Computed values

We ran DFT-PBEsol on Ag₂Ga₂S₃Te (space group No. 5) (-3% biaxial strain in the (001) plane) (remark: without LO-TO splitting) and found that its highest Γ-point phonon frequency is 354 cm⁻¹. When MgMoPt₆ (space group No. 123) is calculated with DFT-r2SCAN, the density of states within about 0.2 eV of the Fermi energy is 0.643 states/eV per atom. When TiCrRu₂Ir₄ (space group No. 123) is calculated with revTPSS (remark: doubtful: it includes the strain energy of another functional's geometry), the formation enthalpy is -0.34 eV per atom. When CsRbLi₂TiSe₄ (space group No. 3) is calculated with N12-SX, the theoretical band gap E_g is 2.95 eV. We ran DFT (LDA) on In4P3Sb (space group Amm2) (-0.75% biaxial strain in the (100) plane) and found that its elastic strain energy is 1.138 meV/atom and its avg. in-plane stress (+ = tension) is -0.909 GPa. When Li4TiSnO6 (space group C2/m) is calculated with WC, the formation enthalpy is -2.33 eV per atom. When Y₃ScS₆ (space group No. 8) is calculated with DFT (LDA), the theoretical band gap E_g is 1.73 eV. When zirconium dialuminide (ZrAl₂) (space group No. 191) (-4.5% uniaxial strain along [1-100]) is calculated with vdW-DF3-opt2 (remark: without LO-TO splitting), the highest Γ-point phonon frequency is 451 cm⁻¹. When ordered Hf₁.₅Ti₀.₅Pd (space group No. 99) is calculated with DFT-r2SCAN, the unit-cell edge length a is 3.230 Å, the c-axis lattice parameter is 10.61 Å, the mass per unit volume is 11.95 g/cc, the mean nearest-neighbour distance is 2.830 Å and the mean bond length at the Ti site for 14-fold coordination is 3.033 Å. When In2Ga2NSb3 (space group P3m1) (+2.4% shear strain between [11-20] and [0001]) is calculated with MVS, the density of states within about 0.2 eV of the Fermi energy is 0.108 states/eV per atom. When Cu₃BiS₄ (space group No. 121) is calculated with DFT-PBEsol, the atomic volume is 19.7 A^3/atom. When ZrTi₂Al₄ (space group No. 139) is calculated with DFT-HSE06, the density of states within about 0.2 eV of the Fermi energy is 0.508 states/eV per atom, the G_H is 79.08 GPa, the Hill-averaged Young's modulus is 194.4 GPa, the elastic stiffness coefficient c11 is 212.7 GPa, the elastic stiffness coefficient c12 is 101.3 GPa and the elastic stiffness coefficient c13 is 60.00 GPa.